Simulation summary

When the etch step (*O)2Si(OH)2 + HF(g) → (*O)SiF(OH)2 + *OH (HF breaking the Si-O back bond) on OH-covered amorphous SiO2 (4.1 nm⁻²) (Si site with initial Si–O bond lengths of 1.60, 1.63, 1.64 and 1.64 Å, cell area 1.45 nm²) is calculated with ωB97M-V//r2SCAN+rVV10 (remark: not checked against measurements; one patch of a glass that a learned potential made; one site of one small amorphous model; the surface is metastable, as it has a lower form), the E_ads of the reactant prior to reaction (more negative = stronger binding) is -0.64 eV.